Computed values

compound	system	theory	remark	result
wurtzite-type AlN with magnesium substituted on 37.5% and tungsten on 12.5% of the cation sites	relaxed lattice parameters and positions (zero stress), one Al24Mg18W6N48 SQS, no configurational averaging	GGA-PBEsol	the same calculation in HSE06 missed its lab check	calculated bandgap (counting any defect levels) 0.14 eV
Ce-alloyed polar Pca2₁ ZrO2 with Ce on 12.5% of cation sites	(111) film, equibiaxial strain 0%, one SQS realization, cell contents Zr28Ce4O64	HSE06 on r²SCAN+rVV10 geometries	not checked against measurements	calculated bandgap (counting any defect levels) 3.86 eV
4-formula-unit SrTiO3 perovskite supercell with 1 Ba substituted for Sr	(001) film at +2% biaxial strain, space group Pmm2	DD-PBE0 on r²SCAN+rVV10 geometries	not checked against measurements; functionals give different space groups; for one orientation of the dopants	calculated bandgap 3.71 eV
polar orthorhombic (Pca21) ZrO2 with Ti on 6.25% of the cation sites	(001) film at 0% biaxial strain, one quasi-random Zr30Ti2O64 cell	GGA-PBEsol	not checked against measurements	calculated bandgap (counting any defect levels) 3.03 eV
180° domain wall lying on (10-10) in R3c LiNbO3	X-oriented 180° domain wall, biaxially strained by +3% transverse to the polar axis	r²SCAN+rVV10	not checked against measurements	calculated bandgap (of a single domain, on the supercell's k-mesh) 3.94 eV; calculated bandgap (with the walls, on the supercell's k-mesh) 3.11 eV; valence band maximum relative to that of a single domain 0.18 eV; conduction band edge relative to a single domain's -0.65 eV
Ga2S3 analogue of monolayer α-In2Se3	ε_xx = ε_yy = +2%, geometry optimized from a polar structure, bottom metal CN = 4, top metal CN = 6	r²SCAN	not checked against measurements	calculated bandgap 2.03 eV
wurtzite-phase GaN	(0001)-oriented film, -2% biaxial strain	GGA-PBEsol	the same calculation in HSE06 missed its lab check	calculated bandgap 1.95 eV
O-deficient, N-doped monoclinic ZrO2 (P21/c), 3.12% of anion sites holding N and 1.56% of O sites empty for charge neutrality	Zr32O61N2 supercell in its lowest-energy orientation, clamped to the +2% biaxially strained (111) plane of the polar phase	HSE06 on r²SCAN+rVV10 geometries	not checked against measurements	calculated bandgap (counting any defect levels) 4.61 eV